Computed values

At the rev-vdW-DF2 level, a V_Ta^{0} center (4-fold site) in T2-Ta5B2Si (space group I4/mcm) (32-atom host supercell) shows a density of electronic states g(E) within roughly 0.4 eV on either side of the Fermi level of 0.317 states/eV per atom.
At the rev-vdW-DF2 level, monoclinic Ti2Zr2Te3Se4S (space group Pm) shows a density of electronic states g(E) within roughly 0.4 eV on either side of the Fermi level of 0.388 states/eV per atom and a ΔE_mix vs. P2/m ZrTiSe2S2 and P2/m ZrTiTe2Se2 of 8.228 meV per atom.
According to HSE06+D3(BJ), a P_Te center in trigonal Ti3S5Te (space group P3m1) (1 out of 4) has a density of electronic states g(E) within roughly 0.4 eV on either side of the Fermi level of 0.164 states/eV per atom.
According to DFT-HSE06, monoclinic Au2Ca5 (space group C2/c) has a density of electronic states g(E) within roughly 0.4 eV on either side of the Fermi level of 0.648 states/eV per atom.
At the optPBE-vdW level, a Ni_Pd center in cubic Au7Pd (space group Fm-3m) (1 out of 4) shows a density of electronic states g(E) within roughly 0.4 eV on either side of the Fermi level of 0.371 states/eV per atom.
At the DFT-HSE06 level, trigonal Pt2RhMg3 (space group P-3m1) shows a density of electronic states g(E) within roughly 0.4 eV on either side of the Fermi level of 0.175 states/eV per atom.
At the DFT-r2SCAN level, Fe substituting for Al (next to 6 Al and 8 Ru) in Ru2Al3 (space group I4/mmm) (1 in 15) shows a density of electronic states g(E) within roughly 0.4 eV on either side of the Fermi level of 0.306 states/eV per atom, a spin polarisation in the vicinity of the Fermi level of 0.82 %, a total spin moment ms of the cell of 3.15 μ_B and a maximum site-projected spin moment of 3.167 μ_B.
At the AM05 level, a Ni_Pt center in cubic AgPtNb6 (space group Pm-3) (1 out of 4) shows a density of electronic states g(E) within roughly 0.4 eV on either side of the Fermi level of 1.075 states/eV per atom.
At the DFT-PBEsol level, tetragonal Cu2FeMnTe4 (space group P-42m) (remark: not the ground state) shows a density of electronic states g(E) within roughly 0.4 eV on either side of the Fermi level of 0.729 states/eV per atom, a spin polarisation in the vicinity of the Fermi level of -2.46 %, a maximum site-projected spin moment of 3.090 μ_B, a magnetocrystalline anisotropy energy (positive for an easy axis) of 0.385 meV per atom, a MAE per unit volume (positive for easy-axis anisotropy) of 2.720 MJ/m³ and an element-resolved orbital moment for the most magnetic element of 0.058 μ_B.
According to DFT-HSE06, a Na_Nb center in tetragonal Nb4N5 (space group I4/m) (25% Na doping) has a density of electronic states g(E) within roughly 0.4 eV on either side of the Fermi level of 0.083 states/eV per atom.
According to DFT-HSE06, orthorhombic ZnCuAs (space group Cmc21) has a density of electronic states g(E) within roughly 0.4 eV on either side of the Fermi level of 0.030 states/eV per atom.
At the DFT-HSE06 level, a V_Ti^{0} center (6-fold site) in rhombohedral Al6Ti7 (space group R-3m) (52-atom host supercell) shows a density of electronic states g(E) within roughly 0.4 eV on either side of the Fermi level of 0.494 states/eV per atom.
According to SOGGA, P substituting for Ru in RuO2 (space group P42/mnm) (12.5% P) has a density of electronic states g(E) within roughly 0.4 eV on either side of the Fermi level of 0.631 states/eV per atom.
According to DFT (LDA), a neutral Mg interstitial in Mg3ZnAl3Ge2 (space group P31m) (27-atom cell) has a density of electronic states g(E) within roughly 0.4 eV on either side of the Fermi level of 0.341 states/eV per atom.
At the EV93 level, Cu substituting for Pd in ScPdNi2 (space group P4/mmm) (1 in 8) shows a density of electronic states g(E) within roughly 0.4 eV on either side of the Fermi level of 0.845 states/eV per atom and a maximum site-projected spin moment of 0.241 μ_B.
According to WC, hexagonal ZnRu6Hf (space group P-6m2) has a density of electronic states g(E) within roughly 0.4 eV on either side of the Fermi level of 1.148 states/eV per atom.
At the optPBE-vdW level, a neutral P-on-Ni antisite in UNi2P2 (space group I4/mmm) (25-atom cell) shows a density of electronic states g(E) within roughly 0.4 eV on either side of the Fermi level of 1.464 states/eV per atom, a total spin moment ms of the cell of 0.002 μ_B and a maximum site-projected spin moment of 0.002 μ_B.
At the OFR2 level, tetragonal MoTiNb2C4 (space group I-4m2) shows a density of electronic states g(E) within roughly 0.4 eV on either side of the Fermi level of 0.429 states/eV per atom.
According to DFT-HSE06, Ni substituting for Pd in HfZr2Pd (space group P4/mmm) (1 in 8) has a density of electronic states g(E) within roughly 0.4 eV on either side of the Fermi level of 0.795 states/eV per atom.
At the AM05 level, hexagonal GaPtU (space group P-62m) shows a density of electronic states g(E) within roughly 0.4 eV on either side of the Fermi level of 1.877 states/eV per atom, a spin polarisation in the vicinity of the Fermi level of 66.86 % and a maximum site-projected spin moment of 1.869 μ_B.
At the DFT-r2SCAN level, P substituting for C (next to 1 Mo and 3 Si) in WMoSi3C5 (space group R3m) (1 in 20) (remark: doubtful: the average over energy may be far from the value at the Fermi level itself, and can even change the other way) shows a density of electronic states g(E) within roughly 0.4 eV on either side of the Fermi level of 0.350 states/eV per atom.
At the DFT-HSE06 level, Au substituting for Rh (site 2 of 2) in VRh6Al (space group P4/mmm) (1 in 24) shows a density of electronic states g(E) within roughly 0.4 eV on either side of the Fermi level of 0.473 states/eV per atom.
According to AM05, rock-salt NbC has a density of electronic states g(E) within roughly 0.4 eV on either side of the Fermi level of 0.373 states/eV per atom.
According to DFT-PBEsol, rhombohedral Sc8C3Se4O (space group R-3m) has a density of electronic states g(E) within roughly 0.4 eV on either side of the Fermi level of 0.279 states/eV per atom.